Simulation summary

GGA-PBE gives ordered PdGe0.25Si0.75 (Pm) an average DOS within approximately ±0.2 eV of the Fermi level of 0.266 states/eV per atom.
r2SCAN meta-GGA predicts that AlTa8TiC6 (P-6m2) (-3% [11-20] uniaxial strain) (remark: doubtful: the cells may differ in a second way, such as a distortion that only some of them made, so their differences needn't come from the stated change) has an average DOS within approximately ±0.4 eV of the Fermi level of 0.370 states/eV per atom, a spin polarization P close to the Fermi level of 9.28 %, a highest spin moment of any atom of 0.640 Bohr magnetons and an energy relative to the unstrained structure of 13.78 meV per atom.
GGA-PBEsol gives Pb3Ge5 (P3m1) a V/N of 29.2 Å³ per atom.
HSE06@PBE gives Al3As2Sb (I-4m2) a theoretical energy band gap of 1.74 eV.
GGA-PBEsol gives ordered LiTa0.5Nb0.5O3 (R-3) (+1.5% [11-20] uniaxial strain) a V/N of 10.7 Å³ per atom.
GGA-PBE predicts that Sc2GeSiO7 (Cm) (+2.4% biaxial strain in the (010) plane, other dimensions held) (remark: doubtful) has a harmonic average of the effective mass of holes over crystal directions of 2.515 mₑ and an energy relative to the unstrained structure of 13.81 meV per atom.
GGA-PBEsol predicts that ordered Cd0.2Hg0.8Te (R3m) has a V/N of 34.5 Å³ per atom.
PBE+D3(BJ) gives NbBiSe4 (P-6m2) (biaxially strained by -2.4% in the (0001) plane) an a of 3.480 Å, a c-axis lattice parameter of 13.32 Å, a ρ_calc of 7.340 g cm⁻³, an average distance from each atom to its closest neighbor of 2.747 Å, a shortest Se–neighbor distance in the first coordination shell of 2.607 Å and a longest Se bond length in the first coordination shell of 2.886 Å.
Measurements on Cu2Sb (P4/nmm) find a band gap of 0 eV (a metal, no gap). vdW-DF-cx gives Cu2Sb (P4/nmm) a theoretical energy band gap of 0.00 eV.
GGA-PBE predicts that NbSiC2 (P3m1) has an average DOS within approximately ±0.2 eV of the Fermi level of 0.596 states/eV per atom and a Fermi-surface average of v_F of 2.981 10⁵ m/s.
As measured, NiCl2 (R-3m) has a band gap of 4.7 eV. rev-vdW-DF2 predicts that CdCl2-type nickel chloride has a theoretical energy band gap of 0.82 eV.
PW91 gives KMgSb (P4/nmm) (-3% biaxial strain in the (001) plane) a theoretical energy band gap of 1.52 eV.
PET-OMat-S (machine-learned potential) predicts that Mo4Cr2NbHf (P4/mmm) (-1% [001] uniaxial strain) has an energy relative to the unstrained structure of 1.123 meV per atom and a uniaxial tensile stress (negative in compression) of -2.379 GPa.
optB88-vdW predicts that AlScYN3 (P3m1) has a CBM effective mass of 0.30 mₑ.
PET-OMat-S (machine-learned potential) gives ordered Ge0.25Si0.75 (R3m) (biaxially strained by -2% in the (0001) plane) a frequency of the lowest Γ-point optical mode (negative values denote imaginary frequencies) of 93.85 1/cm.
GGA-PBEsol gives MgSiAs2 (Pna21) a formation energy of -0.28 eV per atom.